crystal	space group	case	functional	remark	result
(100)-oriented Al3B2As5 surface	No. 119	slab thickness = 7.4 Å	r²SCAN	-	VBM depth below vacuum 5.0 eV
CsRb3Cu2As2	Pm	neutral As-on-Cu antisite, 32-atom cell, from the pure elements	LDA	doubtful: it includes the strain energy of another functional's geometry	formation enthalpy -0.1 eV
Zr8C2SO	No. 12	-	r²SCAN	-	average volume per atom 18 Å^3/atom
(110)-oriented Ga4SiO8 surface	No. 12	slab thickness = 8.5 Å	PBEsol	-	VBM depth below vacuum 7.4 eV
V2WB6	No. 191	substitutional Mo on the vanadium site, substitution level 1/6	PET-OMAD-S (machine-learned potential)	-	ΔE_sub 1.4 eV
TaMo2Se6	No. 8	2D form, 1L	HSE06+D3(BJ)	-	work function Φ 5.5 eV
Th3P4-type La3S4	-	substitutional C on the S site, substitution level 1/16	r²SCAN	doubtful: the average over energy may be far from the value at the Fermi level itself, and can even change the other way	density of states within about 0.4 eV of the Fermi energy 0.567 states/eV per atom
(010)-oriented SrCa2Te3 surface	No. 71	slab thickness = 16.1 Å	SCAN+rVV10	-	electron affinity χ 2.7 eV
Zr2MoSi6	C222	(001) surface, 20.0 Å film	HSE06	-	density of states within about 0.2 eV of the Fermi energy 0.282 states/eV per atom
RhBiS	P213	-	GW (G0W0 from r2SCAN)	-	calculated largest gap near E_F 0.998 eV; calculated E_gap (HOMO-LUMO) 0.998 eV
(100)-oriented FePd3 surface	No. 139	slab thickness = 5.8 Å	PBEsol	-	density of states within about 0.2 eV of the Fermi energy 1.061 states/eV per atom; spin polarisation of the electronic states near the Fermi level -49.31 %; highest spin moment of any atom 3.372 μ_B
Li2BaSiTe4	I-42m	neutral Li-on-Si antisite, 32-atom cell	r2SCAN+D4	doubtful: the moment doesn't fit the electron count, so bands are partly filled on this k-mesh	net μ_spin per cell 2.785 μ_B; highest spin moment of any atom 0.276 μ_B
Ta4Pt	No. 87	neutral missing Pt atom, 25 atoms/cell	PBEsol	-	density of states within about 0.4 eV of the Fermi energy 0.814 states/eV per atom
NbW3Co2Ni2Ge4	Pm	-	rMS-RPBEl	doubtful: it includes the strain energy of another functional's geometry	energy of mixing ΔE_mix (reference states: NbW3Ni4Ge4 and NbW3Co4Ge4, both in space group Pm) 12.14 meV/atom
(0001)-oriented Pt3In surface	No. 194	slab thickness = 11.5 Å	r²SCAN	-	specific surface energy 1.4 J/m^2
Ta2Nb6AsP7	No. 38	-	r2SCAN+SOC	-	calculated E_gap (HOMO-LUMO) 0.000 eV
(101)-oriented Ta5Pd surface	No. 123	slab thickness = 12.4 Å	HSE06	doubtful: it includes the strain energy of another functional's geometry	specific surface energy 2.7 J/m^2
NbMo2Se4Te2	-	neutral Te-on-Se antisite (next to 2 Mo and 1 Nb) in a sheet, 27 atoms/cell	OFR2	-	density of states within about 0.4 eV of the Fermi energy 0.521 states/eV per atom
CaScTaIr2	-	(100) film, about 9 Å thick, with Cu for the outermost Ir	HSE06	doubtful	work function Φ 3.1 eV
Sr2PtNiO6	No. 148	neutral Pt-on-Ni antisite, relative to the pure elements, supercell of 40 atoms	PBEsol	-	formation enthalpy 0.6 eV
MgAg2SnSe4	No. 82	substitutional Pb on the Sn site, substitution level 1/4	B1WC	-	calculated E_gap (HOMO-LUMO) 0.903 eV
CrPt4PdP	No. 123	substitutional Ga on the Pt site, substitution level 1/16	r²SCAN	-	density of states within about 0.4 eV of the Fermi energy 0.586 states/eV per atom; spin polarisation of the electronic states near the Fermi level 64.41 %; net μ_spin per cell 15.49 μ_B; highest spin moment of any atom 3.562 μ_B
Cd5ZnSTe5	No. 25	neutral missing Cd atom (site 2 of 5), 24 atoms/cell	LDA	doubtful	net μ_spin per cell 0.343 μ_B; highest spin moment of any atom 0.058 μ_B
Au3Ag2In2	C2/m	(100) surface, 5.9 Å film	BEEF-vdW	-	density of states within about 0.2 eV of the Fermi energy 0.475 states/eV per atom